r2SCAN+rVV10 gives a 5-atom Al cluster on α-cristobalite SiO2(101) with 4.9 single silanols per nm² (lowest form found, unreacted with the surface) (remark: this method missed its lab check; may include a change of the surface itself; rests on an intact structure that is metastable against reacting with the surface) an energy to detach one atom as an isolated adatom of 2.09 eV.
r2SCAN+rVV10 gives cluster of 6 Ru atoms on Ag(111) (lowest form found, unreacted with the surface) (remark: this method missed its lab check; the program warned about an electronic state) an energy to detach one atom as an isolated adatom of 2.52 eV.
r2SCAN+rVV10 gives cluster of 5 Rh atoms on Cu(100) (lowest form found, unreacted with the surface) (remark: this method missed its lab check; a larger cell may hold a lower, longer shape; the program warned about an electronic state) an energy to detach one atom as an isolated adatom of 0.70 eV.
r2SCAN+rVV10 gives a cluster of 6 Ta atoms on a WSe2 monolayer (lowest form found, unreacted with the surface) (remark: this method missed its lab check; rests on an intact structure that is metastable against reacting with the surface; the program warned about an electronic state) an energy to detach one atom as an isolated adatom of 4.97 eV.
r2SCAN+rVV10 predicts that Ni_n (n = 5) on O-precovered Ru(0001) (¼ ML O in hcp hollows, 2×2 periodicity) (lowest form found, unreacted with the surface) (remark: this method missed its lab check; rests on an intact structure that is metastable against reacting with the surface; the program warned about an electronic state; the slab's magnetism may be an artefact) has an energy to detach one atom as an isolated adatom of 0.70 eV.
RPBE gives an adsorbed antimony cluster of 6 atoms on clean distorted cubic TaN(100) (lowest form found, unreacted with the surface) (remark: the same calculation in r2SCAN+rVV10 missed its lab check; a larger cell may hold a lower, longer shape; a cluster reacted with the surface in this method; a soft, vacancy-free slab, unlike the real crystal) an energy to detach one atom as an isolated adatom of 0.89 eV.
DFT-PBEsol predicts that a cluster of 5 Al atoms on the bare GaAs(110) surface (lowest form found, unreacted with the surface) (remark: the same calculation in r2SCAN+rVV10 missed its lab check; may include a change of the surface itself; the flat form isn't level) has an energy to detach one atom as an isolated adatom of 0.62 eV.
r2SCAN+rVV10 predicts that a 4-atom W cluster on bare α-MoO3(010) (lowest form found, unreacted with the surface) (remark: this method missed its lab check; an atom lies within the surface; may include a change of the surface itself; a larger cell may hold a lower, longer shape; rests on an intact structure that is metastable against reacting with the surface) has an energy to detach one atom as an isolated adatom of -0.02 eV.
r2SCAN+rVV10 gives Al_6 on α-Al2O3(0001) with 15.3 μ-OH per nm² (hydroxylated surface) (lowest form found, unreacted with the surface) (remark: this method missed its lab check; may include a change of the surface itself; rests on an intact structure that is metastable against reacting with the surface) an energy to detach one atom as an isolated adatom of 1.84 eV.
rev-vdW-DF2 gives W_4 on fully CH3-terminated Si(111) (one CH3 on each top Si atom) (lowest form found, unreacted with the surface) (remark: the same calculation in r2SCAN+rVV10 missed its lab check; may include a change of the surface itself; rests on an intact structure that is metastable against reacting with the surface) an energy to detach one atom as an isolated adatom of 5.64 eV.
r2SCAN+rVV10 gives a 5-atom Mo cluster on bare β-Si3N4(0001) (lowest form found, unreacted with the surface) (remark: this method missed its lab check; an atom lies within the surface; the surface is metastable, as it has a lower form; the flat form isn't level) an energy to detach one atom as an isolated adatom of -0.46 eV.
DFT-PBEsol predicts that cluster of 6 Al atoms on Ir(111) (lowest form found, unreacted with the surface) (remark: the same calculation in r2SCAN+rVV10 missed its lab check; a larger cell may hold a lower, longer shape) has an energy to detach one atom as an isolated adatom of 0.50 eV.
DFT-PBEsol predicts that a cluster of 4 Mo atoms on the bare TiC(100) surface (lowest form found, unreacted with the surface) (remark: the same calculation in r2SCAN+rVV10 missed its lab check; rests on an intact structure that is metastable against reacting with the surface) has an energy to detach one atom as an isolated adatom of 2.60 eV.
r2SCAN+rVV10 gives a cluster of 6 Mo atoms on a MoS2 monolayer (lowest form found, unreacted with the surface) (remark: this method missed its lab check; rests on an intact structure that is metastable against reacting with the surface) an energy to detach one atom as an isolated adatom of 3.50 eV and an energy to split into adsorbed clusters of 4 and 2 atoms of 4.62 eV.
rev-vdW-DF2 gives a cluster of 4 Co atoms on a WS2 monolayer (lowest form found, unreacted with the surface) (remark: the same calculation in r2SCAN+rVV10 missed its lab check; rests on an intact structure that is metastable against reacting with the surface) an energy to detach one atom as an isolated adatom of 1.05 eV and an energy to split into adsorbed clusters of 2 and 2 atoms of 1.44 eV.
DFT-PBEsol gives a 6-atom Al nanocluster on a single-layer 1T-PtSe2 nanosheet (lowest form found, unreacted with the surface) (remark: the same calculation in r2SCAN+rVV10 missed its lab check; a larger cell may hold a lower, longer shape; rests on an intact structure that is metastable against reacting with the surface; the program warned about an electronic state) an energy to detach one atom as an isolated adatom of 0.81 eV.
RPBE gives a 4-atom Ru cluster on bare CoSi2(111), ending in a Si-Co-Si trilayer (lowest form found, unreacted with the surface) (remark: the same calculation in r2SCAN+rVV10 missed its lab check; rests on an intact structure that is metastable against reacting with the surface; the flat form isn't level) an energy to detach one atom as an isolated adatom of 0.10 eV.
r2SCAN+rVV10 gives a 6-atom Al cluster on bare Ge(100), with buckled dimers (p(2×2)) (lowest form found, unreacted with the surface) (remark: this method missed its lab check; may include a change of the surface itself; a larger cell may hold a lower, longer shape; rests on an intact structure that is metastable against reacting with the surface; the flat form isn't level) an energy to detach one atom as an isolated adatom of 0.04 eV.
RPBE predicts that a cluster of 3 Ag atoms on the bare TiN(100) surface (lowest form found, unreacted with the surface) (remark: the same calculation in r2SCAN+rVV10 missed its lab check; the program warned about an electronic state) has an energy to detach one atom as an isolated adatom of 0.71 eV.
rev-vdW-DF2 predicts that a cluster of 4 Rh atoms on a MoTe2 monolayer (lowest form found, unreacted with the surface) (remark: the same calculation in r2SCAN+rVV10 missed its lab check; rests on an intact structure that is metastable against reacting with the surface; the flat form isn't level) has an energy to detach one atom as an isolated adatom of 1.41 eV.